crystal & method & remark & result \\
\hline
splitting of an adsorbed CH species into atomic C and atomic H, both adsorbed on Ru(0001) & harmonic transition-state theory on r²SCAN+rVV10//rev-vdW-DF2 & the same calculation in rev-vdW-DF2 missed its lab check on barriers & log10 of the forward rate constant in s⁻¹ (200 °C) 5.4; log10 of the forward rate constant in s⁻¹ (300 °C) 6.8; log10 of the forward rate constant in s⁻¹ (400 °C) 7.8; log10 of the backward rate constant in s⁻¹ (300 °C, per site at unit coverages) 5.8 \\
CHCCHCHCCH* + O* → CHCCHCHCC* + OH* step on the (111) surface of Mo & harmonic transition-state theory on rev-vdW-DF2 & this method missed its lab check on barriers & log10 of the forward rate constant in s⁻¹ (200 °C, per site at unit coverages) 0.4; log10 of the forward rate constant in s⁻¹ (300 °C, per site at unit coverages) 2.6; log10 of the forward rate constant in s⁻¹ (400 °C, per site at unit coverages) 4.2; log10 of the backward rate constant in s⁻¹ (300 °C, per site at unit coverages) 5.4 \\
CHCHCHCHCO(ads) → CCHCHCHCO(ads) + H(ads) on the Rh(111) surface & harmonic transition-state theory on r²SCAN+rVV10//rev-vdW-DF2 & the same calculation in rev-vdW-DF2 missed its lab check on barriers; the slab's lower magnetic state isn't used & log10 of the forward rate constant in s⁻¹ (200 °C) 8.4; log10 of the forward rate constant in s⁻¹ (300 °C) 9.3; log10 of the forward rate constant in s⁻¹ (400 °C) 10.0; log10 of the backward rate constant in s⁻¹ (300 °C, per site at unit coverages) 7.5 \\
the reaction CH3CH2C(O)CHCCHC* → CH3CH2C(O)CHCCC* + H* on Ir(211) & harmonic transition-state theory on RPBE//rev-vdW-DF2 & - & log10 of the forward rate constant in s⁻¹ (200 °C) 5.7; log10 of the forward rate constant in s⁻¹ (300 °C) 7.2; log10 of the forward rate constant in s⁻¹ (400 °C) 8.2; log10 of the backward rate constant in s⁻¹ (300 °C, per site at unit coverages) 5.6 \\
the reaction Ti(NH2)I2* + H* → Ti(NH2)I* + HI* on N/Ti-terminated TiN(100) & harmonic transition-state theory on RPBE//rev-vdW-DF2 & only an estimate, as no saddle converged & log10 of the forward rate constant in s⁻¹ (200 °C, per site at unit coverages) -6.0; log10 of the forward rate constant in s⁻¹ (300 °C, per site at unit coverages) -2.7; log10 of the forward rate constant in s⁻¹ (400 °C, per site at unit coverages) -0.3; log10 of the backward rate constant in s⁻¹ (300 °C, per site at unit coverages) 11.8 \\
cyclo[C(CCH$_3$)CCHCHCH](ads) → cyclo[C(CCH$_2$)CCHCHCH](ads) + H(ads) over Si-terminated NiSi$_2$ (111) & harmonic transition-state theory on RPBE//rev-vdW-DF2 & - & log10 of the forward rate constant in s⁻¹ (200 °C) 0.4; log10 of the forward rate constant in s⁻¹ (300 °C) 2.5; log10 of the forward rate constant in s⁻¹ (400 °C) 4.0; log10 of the backward rate constant in s⁻¹ (300 °C, per site at unit coverages) 6.5 \\